- Sn5Ge4Si3 (P3m1): GGA-PBEsol (remark: without LO-TO splitting) maximum zone-center phonon frequency (no LO-TO splitting) 357 cm^-1